DFT results

We ran PBEsol on monoclinic Mg3PI3 in Pm and found that its Hill-averaged shear modulus GH is 8.31 GPa, its E_VRH is 21.80 GPa, its Hill-averaged Poisson ratio is 0.312, its longitudinal wave velocity of the polycrystalline aggregate is 2.991 km/s and its vt (polycrystal) is 1.563 km/s.
We ran PBEsol on Cu2CdGeSSe3 in Cm and found that its Hill-averaged shear modulus GH is 25.40 GPa, its E_VRH is 67.89 GPa, its Hill-averaged Poisson ratio is 0.337, its longitudinal wave velocity of the polycrystalline aggregate is 4.313 km/s, its vt (polycrystal) is 2.140 km/s and its Debye temperature ΘD from the average sound velocity is 256.2 K.
We ran HSE06 on BaLaPt2Zn2 in P-3m1 and found that its Hill-averaged shear modulus GH is 13.19 GPa, its E_VRH is 37.02 GPa, its second-order elastic constant C11 is 97.69 GPa, its second-order elastic constant C12 is 81.92 GPa, its second-order elastic constant C13 is 42.90 GPa and its second-order elastic constant C33 is 70.67 GPa.
We ran PET-OMat-S (machine-learned potential) on cubic NbCuCo4 in F-43m and found that its Hill-averaged shear modulus GH is 73.92 GPa, its E_VRH is 195.6 GPa, its second-order elastic constant C11 is 268.2 GPa, its second-order elastic constant C12 is 142.1 GPa, its second-order elastic constant C44 is 82.19 GPa and its Hill-averaged Poisson ratio is 0.323.
We ran PBEsol on monoclinic ordered K0.5Rb1.5ZnSe2 in Cm and found that its Hill-averaged shear modulus GH is 9.83 GPa, its E_VRH is 25.68 GPa, its ω_max(Γ) of the simulation cell is 220.6 cm-1, its energy relative to the composition-weighted average of K2ZnSe2 and Rb2ZnSe2 in their Ibam forms is 2.263 meV per atom, its Hill-averaged Poisson ratio is 0.306 and its longitudinal wave velocity of the polycrystalline aggregate is 2.964 km/s.
When TaTi3C4 in Cmmm is calculated with PET-OMat-S (machine-learned potential), the Hill-averaged shear modulus GH is 179.8 GPa, the E_VRH is 440.0 GPa, the Hill-averaged Poisson ratio is 0.224, the longitudinal wave velocity of the polycrystalline aggregate is 8.269 km/s, the vt (polycrystal) is 4.934 km/s and the Debye temperature ΘD from the average sound velocity is 743.2 K.
We ran PET-OMat-S (machine-learned potential) on Mg4Bi in P-3m1 and found that its Hill-averaged shear modulus GH is 16.44 GPa, its E_VRH is 43.38 GPa, its second-order elastic constant C11 is 70.74 GPa, its second-order elastic constant C12 is 47.44 GPa, its second-order elastic constant C13 is 10.17 GPa and its second-order elastic constant C33 is 85.35 GPa.
When tetragonal Cs2AlCl5 in I4mm is calculated with PET-OMAD-S (machine-learned potential), the Hill-averaged shear modulus GH is 5.22 GPa, the E_VRH is 13.54 GPa, the second-order elastic constant C11 is 16.09 GPa, the second-order elastic constant C12 is 6.99 GPa, the second-order elastic constant C13 is 9.19 GPa and the second-order elastic constant C33 is 17.58 GPa.
When MnCrAlB2 in C2/m is calculated with PET-OMat-S (machine-learned potential), the Hill-averaged shear modulus GH is 138.9 GPa, the E_VRH is 341.2 GPa, the ω_max(Γ) of the simulation cell is 897.9 cm-1, the energy relative to the composition-weighted average of Mn2AlB2 and Cr2AlB2 in their Cmmm forms is -6.067 meV per atom, the Hill-averaged Poisson ratio is 0.229 and the longitudinal wave velocity of the polycrystalline aggregate is 8.402 km/s.
We ran PET-OMat-S (machine-learned potential) on tetragonal Ti2MoAl in P4/mmm and found that its Hill-averaged shear modulus GH is 56.93 GPa, its E_VRH is 149.1 GPa, its second-order elastic constant C11 is 210.4 GPa, its second-order elastic constant C12 is 106.4 GPa, its second-order elastic constant C13 is 91.80 GPa and its second-order elastic constant C33 is 179.1 GPa.
We ran SevenNet-0 (machine-learned potential) on rhombohedral BaSr2Sc4O9 in R-3m and found that its Hill-averaged shear modulus GH is 56.78 GPa, its E_VRH is 147.0 GPa, its second-order elastic constant C11 is 216.3 GPa, its second-order elastic constant C12 is 75.32 GPa, its second-order elastic constant C13 is 54.92 GPa and its second-order elastic constant C33 is 271.4 GPa.
We ran SevenNet-l3i5 (machine-learned potential) on tetragonal Mn2P in P4/nmm (remark: not the ground state) and found that its Hill-averaged shear modulus GH is 67.22 GPa, its E_VRH is 179.2 GPa, its second-order elastic constant C11 is 250.6 GPa, its second-order elastic constant C12 is 178.3 GPa, its second-order elastic constant C13 is 125.5 GPa and its second-order elastic constant C33 is 257.6 GPa.
When tetragonal ordered LaSc0.5In0.5N2 in P4/mmm is calculated with PET-MAD-S 1.6 (machine-learned potential), the Hill-averaged shear modulus GH is 85.64 GPa, the E_VRH is 213.7 GPa, the second-order elastic constant C11 is 246.9 GPa, the second-order elastic constant C12 is 89.72 GPa, the second-order elastic constant C13 is 83.18 GPa and the second-order elastic constant C33 is 264.9 GPa.
When monoclinic CoIr3Ge4 in Pm is calculated with PET-OMat-S (machine-learned potential), the Hill-averaged shear modulus GH is 67.84 GPa, the E_VRH is 179.1 GPa, the ω_max(Γ) of the simulation cell is 265.1 cm-1, the energy relative to the composition-weighted average of CoGe and IrGe in their Pnma forms is 6.368 meV per atom, the Hill-averaged Poisson ratio is 0.320 and the longitudinal wave velocity of the polycrystalline aggregate is 4.537 km/s.
We ran MACE-MPA-0 (machine-learned potential) on cubic Sr2ZrAlO6 in Fm-3m and found that its Hill-averaged shear modulus GH is 68.72 GPa, its E_VRH is 178.0 GPa, its second-order elastic constant C11 is 259.0 GPa, its second-order elastic constant C12 is 87.66 GPa, its second-order elastic constant C44 is 59.28 GPa and its Hill-averaged Poisson ratio is 0.295.
When triclinic TaAs2 in P-1 is calculated with PBEsol, the Hill-averaged shear modulus GH is 104.3 GPa, the E_VRH is 253.0 GPa, the Hill-averaged Poisson ratio is 0.213, the longitudinal wave velocity of the polycrystalline aggregate is 5.258 km/s, the vt (polycrystal) is 3.174 km/s and the Debye temperature ΘD from the average sound velocity is 401.0 K.
We ran MACE-MPA-0 (machine-learned potential) on rhombohedral CsLi2CeCl6 in R-3 and found that its Hill-averaged shear modulus GH is 5.29 GPa, its E_VRH is 13.87 GPa, its Hill-averaged Poisson ratio is 0.310, its longitudinal wave velocity of the polycrystalline aggregate is 2.820 km/s, its vt (polycrystal) is 1.479 km/s and its Debye temperature ΘD from the average sound velocity is 151.6 K.
We ran SevenNet-l3i5 (machine-learned potential) on orthorhombic ordered WIn0.5Ga0.5O4 in Imm2 and found that its Hill-averaged shear modulus GH is 69.59 GPa, its E_VRH is 185.5 GPa, its Hill-averaged Poisson ratio is 0.333, its longitudinal wave velocity of the polycrystalline aggregate is 5.945 km/s, its vt (polycrystal) is 2.974 km/s and its Debye temperature ΘD from the average sound velocity is 434.3 K.
We ran PET-OMAD-S (machine-learned potential) on trigonal SrGaP in P3m1 and found that its Hill-averaged shear modulus GH is 26.29 GPa, its E_VRH is 66.26 GPa, its second-order elastic constant C11 is 84.77 GPa, its second-order elastic constant C12 is 26.77 GPa, its second-order elastic constant C13 is 32.58 GPa and its second-order elastic constant C33 is 63.27 GPa.
When tetragonal LaY2In in P4/mmm is calculated with PET-MAD-S 1.6 (machine-learned potential), the Hill-averaged shear modulus GH is 17.64 GPa, the E_VRH is 46.28 GPa, the second-order elastic constant C11 is 59.21 GPa, the second-order elastic constant C12 is 25.62 GPa, the second-order elastic constant C13 is 38.18 GPa and the second-order elastic constant C33 is 46.92 GPa.
When orthorhombic RaAu2Br6 in Immm is calculated with PET-MAD-S 1.6 (machine-learned potential), the Hill-averaged shear modulus GH is 7.35 GPa, the E_VRH is 20.21 GPa, the Hill-averaged Poisson ratio is 0.376, the longitudinal wave velocity of the polycrystalline aggregate is 2.429 km/s, the vt (polycrystal) is 1.084 km/s and the Debye temperature ΘD from the average sound velocity is 114.2 K.
When Ca4LaYSe6 in C2/m is calculated with PET-OMAD-S (machine-learned potential), the Hill-averaged shear modulus GH is 29.44 GPa, the E_VRH is 74.98 GPa, the ω_max(Γ) of the simulation cell is 237.5 cm-1, the energy relative to the composition-weighted average of Ca2LaSe3 and Ca2YSe3 in their P-3m1 forms is 5.006 meV per atom, the Hill-averaged Poisson ratio is 0.273 and the longitudinal wave velocity of the polycrystalline aggregate is 4.459 km/s.
When tetragonal Cu2CdI4 in I-42m is calculated with PET-MAD-S 1.6 (machine-learned potential), the Hill-averaged shear modulus GH is 9.71 GPa, the E_VRH is 25.35 GPa, the second-order elastic constant C11 is 30.02 GPa, the second-order elastic constant C12 is 19.75 GPa, the second-order elastic constant C13 is 17.14 GPa and the second-order elastic constant C33 is 28.27 GPa.
When V2Mn3 in I4/mmm is calculated with PET-OMat-S (machine-learned potential), the Hill-averaged shear modulus GH is 104.3 GPa, the E_VRH is 265.2 GPa, the second-order elastic constant C11 is 362.2 GPa, the second-order elastic constant C12 is 106.7 GPa, the second-order elastic constant C13 is 106.0 GPa and the second-order elastic constant C33 is 373.4 GPa.